Computed values

HSE06 on r²SCAN geometries run on amorphous InGaZnO₄, Zn atom (bonded to 4 O; 3.88 Å from the defect) (the higher in coupling of 2 such) at an O vacancy holding one H (charge -1; as H on metal; the missing O was bonded to 1 In and 3 Ga; nearest metals Ga at 2.0 Å, Ga at 2.2 Å, Ga at 2.5 Å, In at 2.5 Å and In at 2.9 Å) (remark: such values missed their lab check; a learned potential made the glass; metals trap two of the electrons, and in HSE06 such forms are almost never as stable as charge +1) finished: C_Q(⁶⁷Zn) = 48.9 MHz